DFT results

1. SiTe2 [P21/c]: r2SCAN and r2SCAN+rVV10 electronic contribution to the dielectric constant 7.77, ε0 − ε∞ 1.16, optical refractive index 2.79, linear birefringence 0.260, reflectance in the transparent region below the gap 0.223, electronic polarizability 16.7 Å³ per formula unit
2. SnI2 [C2/m]: r2SCAN+rVV10 vibrational Helmholtz free energy at 50 K 10 meV atom⁻¹, vibrational Helmholtz free energy at 100 K -1 meV atom⁻¹, vibrational Helmholtz free energy at 200 K -40 meV atom⁻¹, vibrational Helmholtz free energy at 298 K -91 meV atom⁻¹, vibrational Helmholtz free energy at 600 K -293 meV atom⁻¹, vibrational Helmholtz free energy at 1000 K -621 meV atom⁻¹
3. Ta2Bi4O11 [P-1], T = 300 K: r2SCAN meta-GGA 50% quantile of the κL-weighted phonon frequency distribution for a 100 nm grain size 44 1/cm, 90% quantile of the κL-weighted phonon frequency distribution for a 100 nm grain size 330 1/cm
4. PbTe2 [Pa-3], electrons in the conduction band: HSE06 with spin–orbit coupling thermoelectric power at 600 K and a carrier density of 1e+18 cm⁻³ 16 μV K⁻¹, thermoelectric power at 600 K and a carrier density of 1e+19 cm⁻³ -140 μV K⁻¹, thermoelectric power at 600 K and a carrier density of 1e+20 cm⁻³ -223 μV K⁻¹, thermoelectric power at 600 K and a carrier density of 1e+21 cm⁻³ -116 μV K⁻¹